First-principles data

[r²SCAN+rVV10] ordered Mg₀.₅Zn₀.₅Se in #26, (010) slab, outermost layer ZnSe, subsurface MgSe: filled surface states above valence top = 0.13 eV, tensile surface stress averaged over directions = 0.2 N/m
[r²SCAN with HSE06 band edges] Ba3Y2O6 in I4/mmm, Mg on Y's site: transition level above valence band (0/-1) = 0.91 eV, transition level below conduction band (0/-1) = 3.08 eV
[r²SCAN with HSE06 band edges] wurtzite GaP in P63mc, O on P's site, in the growth that favours it most: formation energy with Fermi level at valence band top (charge +1) = 1.17 eV, formation energy with Fermi level at valence band top (charge 0) = 2.33 eV, formation energy with Fermi level at valence band top (charge -1) = 3.61 eV, formation energy with Fermi level at valence band top (charge -2) = 6.13 eV, formation energy with Fermi level at valence band top (charge -3) = 8.44 eV
[r2SCAN] B2 YbRh, (111) slab, outermost layer half a plane of Rh, subsurface Yb: surface energy = 1.51 J/m²